DFT results

Q: What does GW (G0W0 from r2SCAN) give for rhombohedral magnesium telluride (MgTe) (#166)?
A: The calculated band gap is 3.23 eV.
Measurements on MgTe (phase not stated) find a band gap of 3.49 eV.

Q: What does HSE06 hybrid DFT give for the (110) tetragonal Au₈Ge surface (#139) (6.2 Å film) (remark: doubtful: it includes the strain energy of another functional's geometry)?
A: The surface energy is 0.95 J/m2.

Task: estimate the DFT-LDA result for a neutral Mg self-interstitial in monoclinic Al₄Mg₈Ca (#12) (26-atom cell, from the pure elements) (remark: doubtful: it includes the strain energy of another functional's geometry).
Answer: formation energy 1.54 eV

Task: estimate the GGA-PBEsol result for trigonal Cd₃STe₂ (#156).
Answer: volume 30.8 Å³/atom

Task: estimate the PBEsol+DMFT result for Nb at the Ge position in stannite CZGeS (#121) (1 in 5).
Answer: largest lasting moment of a d shell in the paramagnet 0.932 μB and largest instantaneous moment of a d shell 1.764 μB

Q: What does OFR2 give for the (112̄0) trigonal ZnHg₂Te₃ surface (#156) (9.0 Å film) (remark: doubtful: it includes the strain energy of another functional's geometry)?
A: The surface energy is 0.19 J/m2.

Task: estimate the HSE06 hybrid DFT result for Ir2Rh (I4/mmm).
Answer: calculated band gap 0.00 eV

Q: What does HSE06 hybrid DFT give for a thin (110)-oriented layer of platinum digermanide (PtGe₂) (about 11 Å thick, with Ir for the outermost Pt)?
A: The calculated band gap is 0.00 eV.

Q: What does r2SCAN+SOC give for Sn at the Ga position (site 1 of 5) in orthorhombic Ga₇CuBa₂ (#35) (1 in 21) (remark: doubtful)?
A: The density of states within about 0.4 eV of the Fermi level is 0.322 states/eV per atom.

Q: What does HSE06 hybrid DFT give for monoclinic Na₂KH₃Cl₆ (#12)?
A: The energy of mixing from KHCl2 and NaHCl2 in the R-3m structure is 3.859 meV/atom.

Task: estimate the HSE06 hybrid DFT result for the (11-20) surface of Hg3ZnSe2Te2 (R3m) (4.4 Å film).
Answer: ionization energy 5.77 eV

Q: What does GGA-PBEsol give for the (010) surface of FeRhS4 (P21/c) (11.0 Å film)?
A: The density of states within about 0.2 eV of the Fermi level is 0.425 states/eV per atom, the spin polarisation near the Fermi level is 5.39 % and the largest spin moment on one atom is 0.462 μB.

Q: What does optB88-vdW give for the (100) tetragonal PdVNb₆ surface (#139) (9.1 Å film)?
A: The density of states within about 0.2 eV of the Fermi level is 1.126 states/eV per atom.

Task: estimate the optB88-vdW result for a neutral Pt vacancy (7-fold site) in monoclinic PdPt₈Ca₂Sr (#12) (36-atom cell, from the pure elements) (remark: doubtful: it includes the strain energy of another functional's geometry).
Answer: formation energy 1.77 eV

Task: estimate the r2SCAN meta-GGA result for a neutral S vacancy (site 1 of 4) in monoclinic Ca₂GeS₄ (#4) (28-atom cell, from the pure elements).
Answer: formation energy 2.07 eV

Q: What does GGA-PBEsol give for the (110) cubic RuTa₃ surface (#225) (6.8 Å film)?
A: The density of states within about 0.2 eV of the Fermi level is 1.073 states/eV per atom.

Task: estimate the PET-OMat-S (machine-learned potential) result for tetragonal ZrHf₄C₅ (#87).
Answer: volume 12.6 Å³/atom

Task: estimate the r2SCAN meta-GGA result for the (100) tetragonal Sc₂La₂Ge₂N surface (#139) (4.4 Å film).
Answer: work function 2.54 eV

Task: estimate the GGA-PBEsol result for Al at the Si position in cubic tribarium silicate (Ba₃SiO₅) (#215) (1 in 4).
Answer: net spin moment of the cell 1 μB and largest spin moment on one atom 0.222 μB

Task: estimate the r2SCAN meta-GGA result for the (100) surface of EuHfS3 (Pnma) (14.1 Å film).
Answer: largest spin moment on one atom 6.855 μB

Task: estimate the HSE03 result for the (11-20) surface of BeZn3S2Se2 (R3m) (3.8 Å film).
Answer: electron affinity 2.85 eV

Q: What does GGA-PBEsol give for the (100) orthorhombic Pt₅Rh surface (#65) (3.9 Å film) (remark: doubtful)?
A: The density of states within about 0.2 eV of the Fermi level is 1.614 states/eV per atom.

Task: estimate the GGA-PBEsol result for the (101̄0) trigonal ThCs₂I₆ surface (#164) (14.5 Å film).
Answer: surface energy 0.07 J/m2

Q: What does MACE-MPA-0 (machine-learned potential) give for Sr2PtAl (R3m)?
A: The volume is 34.0 Å³/atom.

Q: What does GGA-PBEsol give for a neutral Sb-on-Pd antisite (site 2 of 2) in hexagonal InPd₆Sb (#187) (24-atom cell)?
A: The density of states within about 0.4 eV of the Fermi level is 0.464 states/eV per atom.

Task: estimate the r2SCAN meta-GGA result for P at the O position (next to 4 Sc) in monoclinic scandium dioxide (ScO₂) (#12) (1 in 16).
Answer: net spin moment of the cell 1 μB and largest spin moment on one atom 0.167 μB

Task: estimate the r2SCAN+SOC result for the (110) monoclinic La₂NSeF surface (#12) (7.6 Å film) (remark: doubtful: it includes the strain energy of another functional's geometry).
Answer: surface energy 1.09 J/m2

Task: estimate the HSE06 hybrid DFT result for the (101̄0) hexagonal Al₃FeLa₃Si₂ surface (#189) (18.3 Å film) (remark: doubtful: it includes the strain energy of another functional's geometry).
Answer: surface energy 1.07 J/m2

Q: What does r2SCAN+rVV10 give for Cd substituting for In (site 1 of 7) in In7As2Sb5 (P1) (1 in 14) (remark: doubtful: it includes the strain energy of another functional's geometry)?
A: The substitution energy is 0.67 eV.

Q: What does r2SCAN meta-GGA give for the (010) monoclinic Sn₂CaRb₂Se₄ surface (#12) (8.3 Å film)?
A: The mean distance to the nearest neighbour is 2.759 Å, the distance between the film's outermost nuclei is 7.172 Å and the shortest distance between two atoms is 2.516 Å.

Task: estimate the SCAN result for Zn at the Si position (site 1 of 2) in keatite (silicon(IV) oxide) (#96) (1 in 12).
Answer: net spin moment of the cell 2 μB and largest spin moment on one atom 0.408 μB

Task: estimate the GGA-PBEsol result for Sc at the Np position in monoclinic neptunium disilicide (NpSi₂) (#15) (1 in 8).
Answer: lattice constant a 5.463 Å, lattice constant b 5.457 Å, lattice constant c 7.531 Å, mean distance from the doped site to its 12 nearest neighbours 2.981 Å and change in volume per atom -0.703 %